When P_N in orthorhombic In3NAsSb (#44) (1 in 5) is calculated with vdW-DF2, the mean density of states in a window of roughly ±0.4 eV centred on E_F is 0.216 states/eV per atom.